Mn in place of one Ir atom in the top plane of the stepped Ir(211) surface by rev-vdW-DF2 → vertical offset of Mn above the highest atoms of the clean substrate 0.04 Å, off-site relaxation distance of manganese 0.07 Å, nearest-neighbor Mn–Ir distance 2.63 Å, Bader effective charge of Mn 0.75 e, change in the slab's magnetic moment 3.4 μB, maximum displacement of the host atoms 0.05 Å